Within PBE0, a sheet of MgCdBr4 is found to have a calculated band gap of 5.49 eV.
Within optB88-vdW, InAlP2 [P3m1] (on the lattice of InGaP2) is found to have a hole mass (harmonic mean over directions) of 0.277 m_e.
ScSb [Fm-3m, No. 225] (under 16 GPa) was studied in PET-OMat-S (machine-learned potential), where its volume equals 21.4 Å³/atom.
LiK2Sb [Cmcm, No. 63] was studied in DFT (PBE) (remark: without LO-TO splitting), where its highest zone-center phonon equals 440 cm-1.
SnTiPb2O6 [Pmm2, No. 25] (+3.38% shear, axes [100] and [001]) was studied in DFT (PBEsol) (remark: doubtful), where its electron effective mass equals 0.70 m_e.
Within MACE-MPA-0 (machine-learned potential), Al2Mn3La3C2 [P-4m2, No. 115] (under 8 GPa) is found to have a volume of 17.7 Å³/atom.
Within DFT-LDA, ordered W0.5Mo0.5S2 [P-6m2, No. 187] is found to have a lowest optical phonon at the zone centre (negative if imaginary) of 32.38 cm⁻¹.
VTiO4 [I-4m2, No. 119] was studied in DFT (PBE), where its magnetic moment equals 0.16 μB/atom.
WFe2Al [Fm-3m] was studied in DFT (PBEsol) (remark: not the ground state), where its magnetic moment equals 0.22 μB/atom.
Within SevenNet-0 (machine-learned potential), AgSrSCl [P4/nmm, No. 129] is found to have a bulk modulus of 39 GPa.
Hf3Si3N8 [R3, No. 146] was studied in PET-OMat-S+D3(BJ) (machine-learned potential), where its bulk modulus equals 153 GPa.
AuSbAsBr [R3m] (on the lattice of AuSbAsI) was studied in DFT (PBEsol), where its mean distance to the nearest neighbour equals 2.784 Å and its mean distance from the Br site to its 13 nearest neighbours equals 3.662 Å.
Sn2GeSi [Pmm2] (+0.5% uniaxial strain along [001]) was studied in DFT (PBE), where its lattice constant a equals 4.279 Å, its lattice constant b equals 4.339 Å, its lattice constant c equals 6.222 Å, its density equals 4.861 g/cm³, its mean distance to the nearest neighbour equals 2.588 Å and its shortest distance from Ge to its first shell of neighbours equals 2.517 Å.
ZnSn4S5 [I4/mmm, No. 139] (under 1.5 GPa) was studied in HSE06 hybrid DFT, where its calculated smallest direct gap equals 1.102 eV.
A 2D slab of ordered MoS1.5Te0.5 was studied in DFT (PBEsol), where its electron effective mass equals 0.70 m_e.
Within GLLB-SC, SrGe6N8 [Imm2] is found to have an electron effective mass of 0.72 m_e.